First-principles data

crystal & space group & functional & density ρ [g/cc] & energy above the lowest-energy combination of other phases [meV/atom] & cohesive energy E$_{c}$ [eV atom⁻¹] & DOS at the Fermi level [per eV per atom] \\
\hline
Fe2CoNi & Fm-3m & DFT (r2SCAN) & 8.29 & 90 & 4.75 & 1.29 \\